Simulation summary

Q: What does DFT (r2SCAN) give for the zirconium carbide Zr4C3 (C2/m)?
A: The ħω_p (intraband, unscreened) is 3.25 eV, the smallest principal Drude plasma energy ħω_p is 2.89 eV, the ħω of the lowest plasmon is 16.61 eV, the solar-weighted absorptance of an optically thick sample is 53 %, the luminous transmittance of a 10 nm thick film is 34 % and the spectral extent of optical hyperbolicity is 0.00 eV.

Q: What does DFT (r2SCAN) give for Mg(OH)F (Pnma)?
A: The me* along b is 0.49 m₀, the electron mass parallel to the a-axis is 0.49 m₀ and the electron effective mass me* along the c direction is 0.50 m₀.

Task: estimate the r²SCAN+rVV10 result for C32H22F10N2O6 (P-1).
Answer: EFG tensor eigenvalue Vzz for N -5.40 ×10²¹ V/m², quadrupole asymmetry parameter for nitrogen 0.56, magnitude of CQ(N) 2.67 MHz and frequency of the uppermost N NQR line 2.37 MHz

Q: What does r²SCAN+rVV10 give for TiSnS4 (P2/m)?
A: The enthalpy of formation is -0.9 eV per atom.

Task: estimate the DFT (r2SCAN) result for W2RhPt2 (C2/m).
Answer: absorption cross section per unit volume of a small sphere in water from 400 to 700 nm 9.6 μm²/μm³ and absorption cross section per unit volume of a small sphere in water from 700 to 1350 nm 3.2 μm²/μm³

Q: What does r²SCAN+rVV10 shifted to the HSE06 gap give for the potassium cerium sulfide K2CeS3 (C2/m)?
A: The calculated absorption onset relative to the band gap is 0.10 eV, the optical absorption edge at 10 μm⁻¹ (direct transitions only) is 2.59 eV, the α_dir(589 nm) is 0.00 per μm and the ideal solar cell efficiency for a 0.5 μm thick absorber with direct absorption only is 11.8 %.

Task: estimate the r²SCAN shifted to the HSE06 gap result for the calcium hafnium oxide CaHf7O15 (P1).
Answer: long-wavelength limit of the optical refractive index n∞ 2.05, high-frequency relative permittivity 4.21, real refractive index (589 nm) 2.08, long-wavelength Δn 0.020, optical birefringence at 589 nm 0.021 and Abbe number (νd) 48

Task: estimate the DFT (r2SCAN) result for Mg6AgZn5 (Cmmm).
Answer: wavelength of the dip in reflectivity 490 nm and dip reflectivity R_dip 77 %